Simulation summary

coincidence interface of NiAl(110) with Al-terminated α-Al2O3(0001), near-coincidence 8:5 cell, rotated through 0°, Al2O3 layer under -1.8% and -3.7% in-plane strain | RPBE (remark: the same calculation in r2SCAN missed its lab check; an idealized interface; the partner is strained, as a thick film wouldn't be; a lower structure may exist; the conductor's atoms have changed the termination; the work of separation splits a layer arbitrarily) | work of separation for cleavage at the interface, each surface retaining its interfacial atoms 2.14 J m⁻²
(20-25) twin boundary in WC-type MoP | RPBE (remark: not checked against measurements; a lower structure may exist; may depend on the cell's size) | separation work 2.80 J m⁻²
Σ31 (7-32)[11-2] symmetric tilt grain boundary in fcc Rh | PBEsol (remark: not checked against measurements) | separation work 4.46 J m⁻²
(101)/[010] symmetric tilt GB of rutile TiO2 | PBEsol (remark: not checked against measurements; may depend on the cell's size; a lower structure may exist) | separation work 2.27 J m⁻²
the Σ9 (221)[1-10] symmetric tilt grain boundary in CsCl-type NiAl | PBEsol (remark: not checked against measurements; a lower structure may exist; the cut leaves faces that lie above the crystal's plain ones) | separation work 4.16 J m⁻²
Σ41 (443)[1-10] symmetric tilt grain boundary in fcc Ir | RPBE (remark: not checked against measurements; a lower structure may exist; the cut leaves faces that lie above the crystal's plain ones) | separation work 3.94 J m⁻²
Σ97 (5 5 12)[1-10] symmetric tilt grain boundary in bcc W | r2SCAN (remark: not checked against measurements) | separation work 5.65 J m⁻²
Σ29 (423)[11-2] symmetric tilt grain boundary in CsCl-type RuAl | r2SCAN (remark: not checked against measurements) | separation work 4.03 J m⁻²
[1-100]-tilt (11-26) symmetric grain boundary in hexagonal close-packed ruthenium | RPBE (remark: not checked against measurements) | separation work 4.08 J m⁻²
Σ9 (111)/(-1-15)[1-10] asymmetric tilt grain boundary in fluorite NiSi2 | PBEsol (remark: not checked against measurements; a lower structure may exist) | separation work 2.23 J m⁻²
Σ89 (994)[1-10] symmetric tilt grain boundary in bcc Mo | RPBE (remark: not checked against measurements) | separation work 3.65 J m⁻²
Σ15 (5-12)[11-2] symmetric tilt grain boundary in fcc Ag | r2SCAN (remark: not checked against measurements) | separation work 1.65 J m⁻²
the Σ29 (520)[001] symmetric tilt grain boundary in CsCl-type IrAl | PBEsol (remark: not checked against measurements) | separation work 3.75 J m⁻²
the Σ3 (22-1)/(001)[1-10] asymmetric tilt grain boundary in CsCl-type RhAl | r2SCAN (remark: not checked against measurements) | separation work 3.57 J m⁻²
Σ35 (513)[11-2] symmetric tilt grain boundary in rock-salt MgO | PBEsol (remark: not checked against measurements) | separation work 2.11 J m⁻²
(21-34) twin boundary in hcp Os | RPBE (remark: not checked against measurements) | separation work 4.83 J m⁻²
Σ = 21 (4-21) symmetrical tilt boundary about [11-2] in f.c.c. aluminum | PBEsol (remark: not checked against measurements) | separation work 1.82 J m⁻²
Σ85 (760)[001] symmetric tilt grain boundary in fcc Cu | PBEsol (remark: not checked against measurements; a lower structure may exist; may depend on the cell's size) | separation work 3.50 J m⁻²
the (41-53) twin boundary in WC-type WC | RPBE (remark: not checked against measurements) | separation work 3.71 J m⁻²
Σ3 (11-1)/(-1-15)[1-10] asymmetric tilt grain boundary in L12 Al3Sc | RPBE (remark: not checked against measurements) | separation work 1.70 J m⁻²
Σ73 (1 1 12)[1-10] symmetric tilt grain boundary in bcc Ta | PBEsol (remark: not checked against measurements) | separation work 4.80 J m⁻²
C54-TiSi2(001)/H (6.8 nm⁻²)/C54-TiSi2(001) junction, stack given bottom-up, no twist between close-packed rows, shortest axis a, longest axis c | RPBE (remark: the same calculation in r2SCAN missed its lab check; an idealized interface) | minimum work of separation 2.81 J m⁻²
the Σ25 (430)[001] symmetric tilt grain boundary in diamond-cubic C | HSE06 (remark: not checked against measurements) | separation work 8.30 J m⁻²
(30-35) twin boundary in WC-type TaN | r2SCAN (remark: not checked against measurements; a lower structure may exist) | separation work 4.46 J m⁻²
asymmetric Σ3 (55-7)/(-1-13) [1-10] tilt boundary in diamond-cubic silicon | HSE06 (remark: not checked against measurements; a lower structure may exist; may not be converged; the boundary was relaxed in a higher electronic state) | separation work 2.52 J m⁻²
the Σ9 (221)[1-10] symmetric tilt grain boundary in rock-salt ZrN | PBEsol (remark: not checked against measurements) | separation work 3.34 J m⁻²
the (11-25)[1-100] symmetric tilt grain boundary in hcp Ti | RPBE (remark: not checked against measurements; a lower structure may exist; the work of separation may be too high; may not be converged; may depend on the cell's size; the boundary is a wide layer) | separation work 3.32 J m⁻²
(-312) twinning boundary in the β polymorph of Ga2O3 | r2SCAN (remark: not checked against measurements; a lower structure may exist) | separation work 1.74 J m⁻²
the D023 Al3Zr(114) / 7.7 O atoms per nm² / D023 Al3Zr(114) junction, listed from the bottom up, close-packed rows parallel, the two leads aligned | r2SCAN (remark: this method missed its lab check; an idealized interface; the parted faces rebuild) | minimum work of separation 1.67 J m⁻²
the (501)[010] symmetric tilt grain boundary in θ-CuAl2 | RPBE (remark: not checked against measurements) | separation work 1.96 J m⁻²
the (102) twin boundary in monoclinic ZrO2 | PBEsol (remark: not checked against measurements) | separation work 1.80 J m⁻²
the (334)[1-10] symmetric tilt grain boundary in β-Sn | r2SCAN (remark: not checked against measurements; r2SCAN puts another bulk phase lower; a lower structure may exist; the work of separation may be too high; the boundary is a wide layer) | separation work 0.75 J m⁻²